We ran HSE06 hybrid DFT on O vacancy near the amorphous Al2O3/amorphous SiO2 interface (in the amorphous Al2O3, 1.2 Å away from interface 1) (remark: one site in one model; shallow levels aren't counted; a nearby site is lower; a lower state of another sort isn't counted; includes a wider rearrangement of the stack; a lower structure may be missing) and found that its stable charge with the Fermi level at the VBM of amorphous Al2O3 is 2 e and its stable charge with the Fermi level at the CBM of amorphous Al2O3 is 0.00 e.